Simulation summary

r²SCAN+U run on LiNiSi2O6 [P21/c], neutral O vacancy finished: change of the net moment by a vacancy = 2 μB